We ran r2SCAN+D3(BJ)-ATM on Hg replacing Zn in ZnMoO₄ in P2/c (1 in every 4 substituted) and found that its substitution energy is 3.14 eV.

We ran AM05 on Pt replacing Ir in NaPbIrH₆ in F-43m (1 in every 4 substituted) and found that its substitution energy is 1.08 eV.

We ran r2SCAN+SOC on La substituting for Sr in SrCuAs in I41md (1 in 10) (remark: doubtful: it includes the strain energy of another functional's geometry) and found that its substitution energy is -0.42 eV.

When Cu replacing Ge in Hf₂Ge in I4/mcm (1 in every 8 substituted) is calculated with DFT-PBEsol, the substitution energy is 1.98 eV.